Calculated properties

When a Ti atom occupying a Hf lattice site in ferroelectric orthorhombic hafnia (charge -2, spin 1, about C1 symmetry, nucleus: Ti with 7 O at 2.15 to 2.40 Å, part of the defect and with the most spin) is calculated with DD-PBE0 on HSE06 geometries (remark: transition-metal guests' couplings missed their lab check; the electron may be partly the host's own; the orbital term is left out, and may be large), the ⁴⁷Ti anisotropic hyperfine coupling b (A∥ = a + 2b) is -1.87 MHz.